Formula	Space group	Theory	Heat of formation [eV per atom]
CrCo2	Fmmm	hybrid DFT (HSE06)	1.09